Cd3Zn2Sn [P4/mmm]; HISS; calculated band gap: 0.00 eV
Be1 S1 Se5 Zn5 [Pm], 1 GPa; r²SCAN; static relative permittivity: 9.0
Be2Zn2S3Te [Amm2], at 4 GPa; GGA-PBEsol; calculated band gap: 1.53 eV
Au1 Pd1 Pt1 Sn2 [P3m1]; HSE; calculated band gap: 0.00 eV